First-principles data

Calculations on wurtzite ZnO containing 8.33 at.% cadmium relative to total cations ((0001) film at -3% biaxial strain, one quasi-random Zn44Cd4O48 cell) with r²SCAN+rVV10 yield a mean Born effective charge of Zn (perpendicular to c) of 2.06 e, a mean Born effective charge of Zn (along c) of 2.20 e, a mean Born effective charge of Cd (perpendicular to c) of 2.16 e, a mean Born effective charge of Cd (along c) of 2.31 e, a mean Born effective charge of O (perpendicular to c) of -2.07 e and a mean Born effective charge of O (along c) of -2.21 e.
With r²SCAN+rVV10, we obtain for polar orthorhombic Hf0.5Zr0.5O2 (space group 29) with cation-site Zn at 3.12% and compensating O vacancies on 1.56% of the O sublattice ((111) film at +2% biaxial strain, one quasi-random Zr16Hf15ZnO63 cell) a mean Born effective charge of Zn of 2.39 e, a mean Born effective charge of Hf of 5.22 e, a mean Born effective charge of Zr of 5.30 e and a mean Born effective charge of O of -2.63 e.
With r²SCAN+rVV10, we obtain for wz-ZnO with Ga and compensating vacancies on 12.5% and 6.25% of the cation lattice sites, respectively (stress-free, one quasi-random Zn39Ga6O48 cell) a mean Born effective charge of Zn (perpendicular to c) of 2.07 e, a mean Born effective charge of Zn (along c) of 2.12 e, a mean Born effective charge of Ga (perpendicular to c) of 2.74 e, a mean Born effective charge of Ga (along c) of 2.89 e, a mean Born effective charge of O (perpendicular to c) of -2.02 e and a mean Born effective charge of O (along c) of -2.08 e.
Calculations on wz-ZnO with In and compensating vacancies on 8.33% and 4.17% of the cation lattice sites, respectively (stress-free, one quasi-random Zn42In4O48 cell) with r²SCAN+rVV10 yield a mean Born effective charge of Zn (perpendicular to c) of 2.10 e, a mean Born effective charge of Zn (along c) of 2.12 e, a mean Born effective charge of In (perpendicular to c) of 2.87 e, a mean Born effective charge of In (along c) of 3.24 e, a mean Born effective charge of O (perpendicular to c) of -2.07 e and a mean Born effective charge of O (along c) of -2.13 e.